Calculated properties

DFT-HSE06 gives TiAs12O20 (space group I23) a computed least direct gap of 4.44 eV.
DFT-HSE06 gives ZnMn2Ti3(PO4)6 (space group R3) a computed least direct gap of 3.69 eV, a density of 3.33 g/cm³ and an energy above competing phases of 18 meV/atom.
DFT-HSE06 predicts that YI2Cl (space group C2/m) has a computed least direct gap of 3.88 eV.
DFT-HSE06 gives Cs2TeS4 (space group C2/m) a computed least direct gap of 2.43 eV and a computed band gap with spin-orbit coupling of 2.16 eV.